First-principles data

aminated m-HfO₂(001) (3.8 μ-NH₂ and 3.8 μ-OH per nm²), reaction Ru(tmm)(CO)3 → Ru(tmm)(CO)2* + CO (Ru(tmm)(CO)3 = tricarbonyl(trimethylenemethane)ruthenium), A = 1.06 nm² per cell by HSE06-D3(BJ)//r²SCAN+rVV10 (remark: r2SCAN+rVV10 missed its lab check on barriers; a lower path may exist; a lower, reacted state exists; the slab has a lower form) => ΔE‡ (from the adsorbed state) 1.66 eV
methylated amorphous SiO2 (a model of SiOCH), with 2.8 Si-CH3 and 1.4 OH per nm², carrying the product of O-H* + Mo(PhEt)2 → O-Mo(PhEt)(PhEt·H)*, reaction Mo(PhEt)(PhEt·H)* + H2 → MoH(PhEt)* + PhEt·H2, A = 1.45 nm² per cell by optB88-vdW//r²SCAN+rVV10 (remark: not checked against measurements; a lower path may exist; one patch of a glass that a learned potential made; the precursor's own reaction is doubtful; the slab may have a lower form) => ΔE‡ (from the adsorbed state) 0.98 eV, energy of the transition state with respect to the separated reactants 0.88 eV